{"formula": "Ti", "sg": "P63/mmc, hexagonal", "case": "unsupported 0.7-nm-thick nanosheet with (0001) faces, made, 3 atomic layers thick, [11-20] transport at 300 K, states projected onto atom-centered spheres", "xc": "r²SCAN", "remark": "magnetic here, unlike the bulk, perhaps spuriously; functionals differ widely on its moments", "proportion of the total ballistic conductance G_bal in atomic plane 1, counting from the top [%]": 37.3, "proportion of the total ballistic conductance G_bal in atomic plane 2, counting from the top [%]": 25.3}